Computed values

crystal & symmetry & case & theory & remark & result \\
\hline
clean Mo(110) surface & - & dicarbonyl(cyclopentadienyl)(ethyl)ruthenium adsorbed, 1.12 nm² cell & transition-state theory on r²SCAN+rVV10 & - & k$_{B}$ T² d ln k$_{des}$/dT for molecular desorption at 250 °C 4.35 eV; log10(ν$_{des}$ / s⁻¹) for desorption of the intact molecule at 250 °C 20.6; 150 °C rate constant for desorption as the intact molecule, as log10(k/s⁻¹) -31.2; 250 °C rate constant for desorption as the intact molecule, as log10(k/s⁻¹) -21.3; 350 °C rate constant for desorption as the intact molecule, as log10(k/s⁻¹) -14.6; 450 °C rate constant for desorption as the intact molecule, as log10(k/s⁻¹) -9.8 \\
R-type WSe$_{2}$ homobilayer midway between the AbA BcB and AbA CaC registries & - & sites lettered from the bottom, anions in capitals & optB86b-vdW & not checked against measurements; sensitive to the choice of valence shells & total energy relative to the AbA BcB configuration 15.81 meV per unit cell; vdW gap d$_{vdW}$ (atomic plane to atomic plane) 3.313 angstrom \\
cyclic surface species cyclo[CH$_{2}$CH$_{2}$CHCHCH] on the mixed nitrogen/titanium-terminated TiN(100) face & - & - & rev-vdW-DF2 & this method missed its lab check & formation energy with CH$_{4}$(g) and H$_{2}$(g) as reference states 4.65 eV \\
gas-phase dissociative electron attachment e⁻ + TeH(OMe) → TeH⁻ + OCH3 & - & - & PBE0-D3(BJ)//ωB97X-D3(BJ) & not checked against measurements & thermochemical threshold at 0 K -0.13 eV \\
a free-standing (001) film of 6 cation layers cut from polar orthorhombic (Pca21) Hf0.5Zr0.5O2 & - & polar axis c, Hf and Zr in alternate planes, with 2 H2O taken up on each face per 26 Å² cell, faces named by its polarization as cut & one-shot HSE06 on r²SCAN+rVV10 orbitals and geometries & not checked against measurements; the film left that phase as it relaxed, and what it became depends on the search; sensitive to the arrangement of H; the k-mesh can miss a band edge & surface ionization energy at the positive end of the polarization 7.47 eV; E$_{vac}$ − E$_{VBM}$ at the negative polar surface 7.46 eV; E$_{vac}$ − E$_{CBM}$ at the positive polar face 1.91 eV; EA (negative polar face) 1.91 eV; theoretical band gap (counting any surface states) 5.56 eV \\
clean Ru(0001) surface & - & reaction Hf(NO3)4 → HfN4O12* (with its ring open) at a full inhibitor layer of (dimethylamino)trimethylsilane (bound by SiMe3(NMe2) → SiC5H14N* + ½ H2; 1.9 per nm²), less one molecule per cell,, 1.57 nm² cell, gas at 10 Pa & transition-state theory on optB88-vdW//r²SCAN+rVV10 & not checked against measurements; an upper limit; with estimated vibrations & log10 of the fraction of impinging molecules that react at 250 °C 0.0 \\
an isolated pair of neutral H and Li atoms & - & lowest electronic state found, relative to the separate atoms & scalar-relativistic ωB97M-V & not checked against measurements & interaction potential at an internuclear distance of 0.6 Å 11.53 eV; interaction potential at an internuclear distance of 0.7 Å 6.889 eV; interaction potential at an internuclear distance of 0.8 Å 3.681 eV; interaction potential at an internuclear distance of 0.9 Å 1.462 eV; interaction potential at an internuclear distance of 1 Å -0.060 eV; interaction potential at an internuclear distance of 1.1 Å -1.087 eV \\
gas-phase reaction SiI3OH → SiI2O + HI & - & - & ωB97M(2)//PBE0-D3(BJ) & not checked against measurements & heat of reaction, ΔH, at 298 K 240.7 kJ mol⁻¹ \\
aqueous conversion of [Co(H2PO4)(H2O)5]²⁺ (octahedral, singlet, ligand bound by 1 phosphoryl O, protonated at phosphoryl O ×2) to [Co(H3PO4)(OH)(H2O)4]²⁺ (octahedral, quintet, ligand bound by 1 phosphoryl O, protonated at phosphoryl O ×3) & - & balanced by liquid water; ligand, in any protonation state: phosphate & LC-ωPBE-D3(BJ)/SMD//B3LYP-D4 with no outer waters & not checked against measurements & standard free energy change ΔG° at 25 °C 33.9 kJ mol⁻¹ \\
MgCl$_{2}$(10$\bar{1}$4) surface & - & reaction Mg* + Cl* + CH4(g) → Mg(CH3)* + HCl(g) at a top Mg atom (originally bonded to 5 Cl), 1.56 nm² cell & HSE06-D3(BJ)//r²SCAN+rVV10 & not checked against measurements & reaction energy of ligand uptake 2.81 eV \\
clean W(110) surface & - & Cl atom (bonded to 3 W of the surface; one of 2 alike) of reacted SiH2Cl2 (split into SiH2 (on W) and 2 × Cl (on W)), coverage 0.88 per nm² & r²SCAN ΔSCF on r²SCAN+rVV10 geometries & not checked against measurements; other products may be lower & Cl 2p3/2 binding energy plus the adsorbate-free surface's work function minus the 2p3/2 binding energy of Cl bonded to Si in gaseous SiH$_{2}$Cl$_{2}$ -1.88 eV; Cl 2p3/2 binding-energy shift excluding final-state relaxation, relative to Cl bound to Si in gaseous SiH$_{2}$Cl$_{2}$ and aligned to the vacuum level by adding the adsorbate-free work function 1.59 eV; core-hole screening part of the Cl 2p3/2 CLS relative to Cl bonded to Si in an isolated SiH$_{2}$Cl$_{2}$ molecule, with the pre-adsorption surface work function added to the binding energy -3.47 eV \\
the gas-phase oxidative addition Rh(acac)(CO) + CH3OH → RhH(CH3O)(acac)(CO) & - & acac: acetylacetonate & ωB97M-V//ωB97X-D3(BJ) & this method missed its lab check on activation energies & activation enthalpy at 298 K relative to the separated reactants on the singlet surface 14.0 kJ mol⁻¹ \\
Hf$_{0.5}$Zr$_{0.5}$O$_{2}$ with the monoclinic P21/c structure, Co acceptors on 6.25% of the cation sublattice, O-site vacancies (3.12%) providing charge compensation & - & stress-free, one quasi-random Hf15Zr15Co2O62 cell & DFT-PBEsol & not checked against measurements & ΔE vs. Pca2_1 -59.0 meV per formula unit \\
zinc blende ZnSe & No. 216 & tantalum incorporated on the zinc sublattice & DD-RSH-CAM & - & q$_{max}$ (stable charge states) 3 e; q$_{min}$ (lowest stable charge state) 0.00 e \\
tetragonal rutile tin(IV) oxide & - & aluminum incorporated on the tin sublattice paired with the oxygen vacancy, charge +2, spin 1/2, about Cs symmetry, nucleus: Sn with 6 O at 2.02 to 2.26 Å, 2.26 Å from the atom with the most spin & DD-PBE0 on HSE06 geometries & - & atomic spin population (Voronoi partitioning) -0.005 electrons \\
indium and tantalum co-doped ZrO$_{2}$, antipolar orthorhombic phase (Pbca), at 3.12% and 3.12% of cation sites, respectively & - & stress-free, one quasi-random Zr30InTaO64 cell & r²SCAN+rVV10 & - & effective coordination number of In 6.8; average bond length l$_{av}$ of In 2.209 angstrom; effective coordination number of Zr 6.8; average bond length l$_{av}$ of Zr 2.149 angstrom; effective coordination number of Ta 6.7; average bond length l$_{av}$ of Ta 2.051 angstrom \\
amorphous 10:1:1 indium-gallium-zinc oxide & - & O atom (bonded to 3 In; 3.70 Å from the defect) at an O vacancy holding two H (charge +2; as one H on metal and a hydroxyl; the missing O was bonded to 2 In, 1 Ga and 1 Zn; nearest metals In at 2.1 Å, Zn at 2.2 Å, In at 2.2 Å, Ga at 2.4 Å and Ga at 3.7 Å) & DFT (r2SCAN) & not checked against measurements; a learned potential made the glass; without the cell's charged background, about 0.2 eV higher per unit of positive charge; with the core hole its sign may differ & initial-state O 1s core-level binding energy shift relative to the O average in the defect-free film -0.22 eV; initial-state O 1s core-level binding energy shift relative to the same atom in the defect-free structure 0.19 eV \\
α-cristobalite SiO$_{2}$(101) with 4.9 single Si-OH groups per nm² & - & reaction Hf-O-H* + GaMe3 → Hf-O-GaMe2* + CH4 (next cycle's ligand exchange; following O-H* + HfCl4 → O-HfCl3* + HCl and then O-HfCl3* + H2O → O-HfCl2(OH)* + HCl and then O-HfCl2(OH)* + H2O → O-HfCl(OH)2* + HCl and then O-HfCl(OH)2* + H2O → O-Hf(OH)3* + HCl; the grafted Hf is bonded to one O and one OH of the surface), 1.63 nm² cell & r²SCAN+rVV10 & - & transition-state Bader charge of the reacting O atom -1.29 e; transition-state Bader charge of the reacting H atom 0.49 e; transition-state Bader charge of the reacting Ga atom 1.43 e; transition-state Bader charge of the reacting C atom -0.46 e \\
wurtzite AlN co-doped with Zn (16.7% of cation sites) and Hf (16.7% of cation sites) & - & (0001) film at -3% biaxial strain, one quasi-random Al32Zn8Hf8N48 cell & r²SCAN+rVV10 & this method missed its lab check & k_t² 5.4 % \\
a-InGaZnO$_{4}$ obtained at a quenching rate of 270 K ps⁻¹ & - & O atom (neighbours Ga at 1.84 Å (which has 4 O), Ga at 1.92 Å (4 O), In at 2.24 Å (5 O), In at 2.46 Å (6 O); 3.13 Å from the defect) at an O vacancy (charge +2; the missing O was bonded to 1 In, 1 Ga and 1 Zn; nearest metals Zn at 1.7 Å, In at 2.1 Å, Ga at 2.9 Å, Zn at 3.2 Å and Zn at 3.5 Å) & r²SCAN with half a core hole & such values missed their lab check; a learned potential made the glass; includes a lasting rearrangement of the glass & O K-edge XAS onset shift vs. the same atom in the defect-free structure -0.38 eV; O K-edge absorption centroid shift relative to the same atom without the defect 0.02 eV \\
ZrO$_{2}$ with the monoclinic P21/c structure, Al acceptors on 6.25% of the cation sublattice, O-site vacancies (1.56%) providing charge compensation & - & clamped to the polar phase's (001) plane at +3% biaxial strain, in its own lowest orientation, one quasi-random Zr30Al2O63 cell & r²SCAN+rVV10 & - & mass density ρ 5.571 g/cm³; effective phonon frequency of the polar modes 343 cm^-1 \\
C in place of one N atom 4.8 Å below the N-terminated ε-TaN(10-11) surface & - & - & rev-vdW-DF2 & run without spin, though it may be magnetic & h_C above the clean-surface top atomic plane -4.79 angstrom; deviation of the carbon atom from the regular lattice position 0.01 angstrom; shortest C–Ta distance 2.07 angstrom; net Bader charge of C -1.66 e; largest shift in a host atom's position 0.03 angstrom \\
H-doped β-Ga$_{2}$O$_{3}$ (C2/m, 1.11% of O sites substituted, 6.3×10²⁰ cm⁻³) & - & periodic array of neutral dopants, site beside 3 Ga (1 of them tetrahedral), at the undoped r2SCAN lattice, site symmetry m, no spin-orbit coupling & DFT (r2SCAN) & not checked against measurements; another form is close in energy, and other methods may prefer it & Fermi energy measured from the bottom of the conduction band in the dopant-free host with as many added electrons and a uniform neutralizing background 0.840 eV \\
Au(111) with 7.7 F/nm² on the terrace & - & etch step *AuF + *F → AuF2(g) (the Au is an adatom, and takes F from the terrace), 1.16 nm² cell & rev-vdW-DF2//r²SCAN+rVV10 & not checked against measurements; its electronic state is in doubt; the open-shell product is less sure & highest overall barrier between any state and a later state, with the desorption step counted 1.71 eV \\